Computed values

According to DFT-r2SCAN, Pd$_{Ni}$ in Ni$_{3}$Ga$_{7}$ in Im$\bar{3}$m (substitution level 1/12) has a lattice parameter along the a axis of 8.395 angstrom, an avg. dopant–NN distance (9 neighbors) of 2.567 angstrom and a per-atom volume change ΔV/V$_{0}$ of 1.300 %.
At the DFT-PBEsol level, the ZrRuRhGa(110) surface in F$\bar{4}$3m (d$_{slab}$ = 6.6 Å) shows a density of electronic states g(E) within roughly 0.2 eV on either side of the Fermi level of 0.647 states/eV per atom.
At the DFT-PBEsol level, the Pd$_{3}$CuZn(001) surface in Cmcm (d$_{slab}$ = 6.1 Å) shows a density of electronic states g(E) within roughly 0.2 eV on either side of the Fermi level of 0.702 states/eV per atom.
According to rMS-RPBEl, the (10-10) surface of Li2BaMg2Si2 in R-3m (5.2 Å film) (remark: doubtful: it includes the strain energy of another functional's geometry) has a surface formation energy of 0.87 J/m2.
According to r²SCAN+D3(BJ)+SOC, As$_{In}$ (q = 0) (site 6 of 7) in In$_{7}$GaP$_{3}$As$_{5}$ in P1 (pure-element reservoirs, 32-atom supercell) has a formation energy of 2.24 eV.
At the optB88-vdW level, SrPtZn in P$\bar{6}$m2 shows a density of electronic states g(E) within roughly 0.4 eV on either side of the Fermi level of 0.378 states/eV per atom.
At the DFT-PBEsol level, Ir substituting for W in HfWSi in Pnma (1 in 8) shows a density of electronic states g(E) within roughly 0.4 eV on either side of the Fermi level of 0.484 states/eV per atom.
At the DFT-PBEsol level, the (100) surface of Cd4FeOSe4 in I-4 (9.1 Å film) shows a calculated band gap E$_{g}$ of 0.00 eV.
At the DFT-PBEsol level, La$_{2}$ScInO$_{6}$ in P2$_{1}$/c shows a lattice parameter along the a axis of 8.149 angstrom, a cell length b of 5.664 angstrom, a c-axis length of 5.847 angstrom, a mass density of 6.565 g/cm3, a nearest-neighbor distance averaged over all atoms of 2.164 angstrom and a β (conventional cell) of 90.15 °.
At the r²SCAN+SOC level, the Ge$_{3}$Se$_{4}$(010) surface in C2/m (d$_{slab}$ = 5.6 Å) shows an electron affinity (EA) of 4.49 eV.
According to r²SCAN+rVV10, B$_{C}$ (site 1 of 2) in ruthenium tetracarbonyl in Ibam (substitution level 1/16) (remark: doubtful: the moment doesn't fit the electron count, so bands are partly filled on this k-mesh) has a net spin magnetic moment per cell of 0.535 μB and a highest spin magnetic moment among all atomic sites of 0.011 μB.
At the optB88-vdW level, Hf substituting for Zr (next to 12 Cr and 4 Zr) in Zr3Cr8Al in P3m1 (1 in 9) shows a density of electronic states g(E) within roughly 0.4 eV on either side of the Fermi level of 1.038 states/eV per atom.
According to DFT-r2SCAN, Ni$_{Co}$ (q = 0) (next to 2 Co, 4 Fe, 4 Ni and 2 Pt) in Fe$_{2}$Co$_{2}$PtNi$_{3}$ in Pmm2 (supercell size: 32 atoms) has a density of electronic states g(E) within roughly 0.4 eV on either side of the Fermi level of 0.608 states/eV per atom, a spin polarization ratio near the Fermi energy of -56.91 %, a net spin magnetic moment per cell of 48.45 μB and a highest spin magnetic moment among all atomic sites of 3.268 μB.
According to DFT-PBEsol, the Y$_{3}$Ru$_{2}$Zn(101) surface in P4/mmm (d$_{slab}$ = 12.9 Å) has a surface formation energy of 1.72 J/m2.
At the rVV10 level, Pt$_{Pd}$ (site 3 of 3) in HfPd$_{3}$Te$_{7}$Se in P3m1 (substitution level 1/9) shows a substitutional energy of -0.22 eV.
At the DFT-HSE06 level, Ti$_{2}$TaVO$_{8}$ in Imm2 (remark: doubtful) shows a calculated band gap E$_{g}$ of 2.19 eV.
At the DFT-PBEsol level, the (10-10) surface of Y2ZrN3 in P-3m1 (8.7 Å film) shows a workfunction of 3.27 eV.
At the DFT (LDA) level, the Mg$_{2}$CdZnO$_{4}$(100) surface in I$\bar{4}$2m (d$_{slab}$ = 7.1 Å) shows a VBM depth below vacuum of 6.29 eV.
According to DFT-HSE06, Y$_{7}$Ni$_{2}$Se$_{2}$ in Imm2 has a density of electronic states g(E) within roughly 0.4 eV on either side of the Fermi level of 0.617 states/eV per atom.
According to r²SCAN+D3(BJ), Ag$_{6}$Cu$_{5}$Al in Amm2 has a density of electronic states g(E) within roughly 0.4 eV on either side of the Fermi level of 0.298 states/eV per atom.
At the SCAN+rVV10 level, V$_{C}$ (q = 0) (site 1 of 2) in ZrNb$_{2}$C$_{3}$ in Immm (supercell size: 30 atoms) shows a density of electronic states g(E) within roughly 0.4 eV on either side of the Fermi level of 0.300 states/eV per atom.
According to DFT-PBEsol, Ba$_{K}$ (6-fold site) in K$_{4}$PtP$_{2}$ in R$\bar{3}$m (substitution level 1/16) has a substitutional energy of -1.29 eV.
At the DFT-PBEsol level, a neutral B interstitial in MgAu2Sn in P4/mmm (32-atom cell) shows a density of electronic states g(E) within roughly 0.4 eV on either side of the Fermi level of 0.325 states/eV per atom.
At the DFT-HSE06 level, TaRuCoGa in F$\bar{4}$3m shows a calculated band gap E$_{g}$ of 0.00 eV.
At the DFT-r2SCAN level, V$_{Cu}$ (q = 0) in Cu$_{3}$SbSe$_{4}$ in P$\bar{4}$3m (supercell size: 32 atoms) shows an avg. 1NN radial relaxation around the defect (+ outward, − inward) of -0.057 angstrom and a largest displacement magnitude among host-lattice atoms of 0.083 angstrom.
According to MACE-MPA-0 (machine-learned potential), a sheet of Ta2CSb2 in R-3m (1 layer) (remark: doubtful: it includes the strain energy of another functional's geometry) has a formation energy per atom of -0.34 eV per atom.
According to r²SCAN+SOC, In$_{Al}$ in Ti$_{3}$AlC in R$\bar{3}$m (substitution level 1/7) has a density of electronic states g(E) within roughly 0.4 eV on either side of the Fermi level of 0.652 states/eV per atom.
At the DFT-r2SCAN level, S$_{As}$ (site 2 of 2) in In$_{7}$As$_{2}$Sb$_{5}$ in P1 (substitution level 1/4) shows a lattice parameter along the a axis of 4.579 angstrom, a cell length b of 10.14 angstrom, a c-axis length of 11.14 angstrom, an avg. dopant–NN distance (4 neighbors) of 2.697 angstrom and a per-atom volume change ΔV/V$_{0}$ of 0.311 %.
According to DD-r²SCANH, TlMnAsI$_{6}$ in P312 has a calculated largest spacing between adjacent energy levels near the Fermi level of 2.540 eV, a calculated energy separation between the highest filled and lowest empty states of 2.540 eV and a highest spin magnetic moment among all atomic sites of 4.641 μB.
At the DFT-r2SCAN level, P$_{N}$ (site 1 of 4) in ordered In$_{0.25}$Al$_{0.75}$N in P2$_{1}$ (substitution level 1/16) shows a substitutional energy of 2.86 eV.
According to MACE-MPA-0 (machine-learned potential), Nb$_{Ta}$ in Hf$_{2}$Ta$_{2}$CN$_{3}$ in P$\bar{3}$m1 (substitution level 1/8) has a substitutional energy of 0.27 eV.
At the DFT-PBEsol level, VPd in Pnma shows a density of electronic states g(E) within roughly 0.4 eV on either side of the Fermi level of 1.263 states/eV per atom, a Voigt–Reuss–Hill shear modulus of 77.17 GPa, an aggregate Young's modulus Y (VRH) of 207.0 GPa, a Hill-averaged Poisson ratio of 0.341, a speed of sound (longitudinal, polycrystalline) of 5.783 km/s and a polycrystalline transverse sound velocity of 2.841 km/s.